{"compound": "tetragonal praseodymium iron silicide (PrFeSi)", "space_group": "P4/nmm", "method": "PBEsol", "computed band gap [eV]": 0.0}